Calculated properties

- Y3Cu2Al4 in C2/m: r²SCAN ε′(633 nm) -4.4, dielectric loss factor ε″ at 633 nm wavelength 13
- Cu5 In2 Mg1 in P4/mmm, no. 123: r²SCAN ε′(633 nm) 2.0, dielectric loss factor ε″ at 633 nm wavelength 11
- Na2Cu2Se3 in C2/m: r²SCAN ε′(633 nm) 1.3, dielectric loss factor ε″ at 633 nm wavelength 2.7
- Ge2 Pt2 Sr1 in I4/mmm, no. 139: r²SCAN ε′(633 nm) -8.5, dielectric loss factor ε″ at 633 nm wavelength 9.4
- Cr1 Mn1 Nb1 Ta1 in F-43m, no. 216: r²SCAN ε′(633 nm) 12, dielectric loss factor ε″ at 633 nm wavelength 30
- Rh2AuBi2 in P4/mbm: r²SCAN ε′(633 nm) 0.49, dielectric loss factor ε″ at 633 nm wavelength 19
- Al1 Cu1 La1 Ni1 in R3m, no. 160: r²SCAN ε′(633 nm) -6.1, dielectric loss factor ε″ at 633 nm wavelength 15
- In1 Pd4 Sn12 in Im-3, no. 204: r²SCAN ε′(633 nm) -16, dielectric loss factor ε″ at 633 nm wavelength 26
- Li6 Pb5 Sr3 in Immm, no. 71: r²SCAN ε′(633 nm) 5.2, dielectric loss factor ε″ at 633 nm wavelength 16
- La1 Ni2 Y1 in Pmc2_1, no. 26: r²SCAN ε′(633 nm) -0.45, dielectric loss factor ε″ at 633 nm wavelength 21
- La1 Sr3 Zn4 in P4/mmm, no. 123: r²SCAN ε′(633 nm) -6.9, dielectric loss factor ε″ at 633 nm wavelength 14
- Mg3 Ru1 in Pmmn, no. 59: r²SCAN ε′(633 nm) -2.2, dielectric loss factor ε″ at 633 nm wavelength 22